Simulation summary

r2SCAN meta-GGA predicts that monoclinic In$_8$Al$_4$P$_6$Sb$_5$As in Cm, no. 8 has an average volume per atom of 27.8 Å3/atom.
r2SCAN+rVV10 predicts that the tetragonal NbNiAl$_2$(110) surface in P4/mmm, no. 123 (4.0-Å-thick slab) (remark: doubtful) has a density of electronic states g(E) within roughly 0.2 eV on either side of the Fermi level of 0.426 states/eV per atom.